LiCo₂P₃O₁₀ [P2₁/m, No. 11]; r²SCAN+U; elastic constant C44 35.5 GPa; elastic constant C55 60.0 GPa; elastic constant C66 64.2 GPa; elastic constant C15 -1.6 GPa; elastic constant C25 14.7 GPa; elastic constant C35 -4.6 GPa
HfIrPd₂ [P4/mmm, No. 123]; r²SCAN; total DOS at the Fermi energy calculated with SOC 0.74 per eV per atom